First-principles data

We ran HSE06 on r²SCAN geometries on an O atom (bonded to 4 Zn; 3.34 Å from the defect) at an O vacancy holding two H (charge 0; as two H on metals; the missing O was bonded to 4 Zn; nearest metals Zn at 1.6 Å, Zn at 2.1 Å, Zn at 2.1 Å, Zn at 2.7 Å and Zn at 3.5 Å) in non-crystalline Ga-Zn oxide of metal composition Ga:Zn = 1:5 (remark: such values missed their lab check; a learned potential made the glass; includes a lasting rearrangement of the glass) and found that its quadrupole coupling C_Q of ¹⁷O is -1.86 MHz. We ran r2SCAN meta-GGA on an O atom (bonded to 1 In and 2 Zn; 3.69 Å from the defect) at an O vacancy (charge +2; the missing O was bonded to 4 Zn; nearest metals Zn at 2.4 Å, Zn at 2.8 Å, Zn at 3.0 Å, Zn at 3.1 Å and Ga at 3.6 Å) in amorphous In-Ga-Zn oxide (In:Ga:Zn = 1:3:6) (remark: such values missed their lab check; a learned potential made the glass; includes a lasting rearrangement of the glass) and found that its quadrupole coupling C_Q of ¹⁷O is 5.11 MHz and its field-gradient asymmetry η is 0.09.